DFT results

Y-Pt-Ga-Sn compound Y3PtGa3Sn2 [P31m], C_i (q = 0) defect, 27-atom cell
functional: HISS
average DOS within approximately ±0.4 eV of the Fermi level: 0.326 states/eV per atom

copper gallium aluminum oxide CuGa4AlO8 [F-43m], V_O (q = 0) defect (next to 1 Cu and 3 Ga), 28-atom cell
functional: HSEsol
average DOS within approximately ±0.4 eV of the Fermi level: 0.000 states/eV per atom

Nb-Cr-Mn compound Nb2CrMn [P4/mmm], Cr_Nb (q = 0) defect, 32-atom cell
functional: SCAN+rVV10
average DOS within approximately ±0.4 eV of the Fermi level: 0.673 states/eV per atom

Sr-Au-In compound SrAu2In [R-3m], Pb_In defect, 1 in 8
functional: GGA-PBEsol
average DOS within approximately ±0.4 eV of the Fermi level: 0.454 states/eV per atom